HISS gives Bi at the In position in cubic In2O3 (6-coordinate In site, mean In–O bond length 2.19 Å, spin-only moments 0 μB (charge +2) and 1 μB (charge +1), charge +2 in a higher-lying local minimum) (remark: the host also self-traps holes; such barriers missed their lab check, and real ones can be far lower) a classical hole trapping barrier from configuration-coordinate potential energy curves, defect charge +1 before capture of 0.30 eV.
DD-r2SCAN predicts that Mg on Si's site next to a vacancy of N in β-Si3N4 (P63/m) (on the N site with 3 Si neighbours at a mean 1.73 Å, net spin 0 μB at charge -1 and 1 μB at charge -2) (remark: from an extrapolated curve; such barriers missed their lab check, and real ones can be far lower) has a height of the crossing point above the initial-state minimum in the configuration coordinate diagram, electron capture at q = -1 of 0.29 eV.